DFT results

* gadolinium disilicate (Gd2Si2O7) (space group P2_1/c, No. 14), (010) slab: r²SCAN surface energy per unit area 0.90 J/m²
* CaCu3HfO12Tc3 (space group R-3, No. 148): r2SCAN+U ΔHf -1.98 eV atom⁻¹
* Ba2Bi2OSe4 (space group C2/m): r²SCAN volume per atom 29.5 Å³ per atom
* Mg3(BO3)(CO3)(OH) (space group Cm, No. 8): HSE volume per atom 9.3 Å³ per atom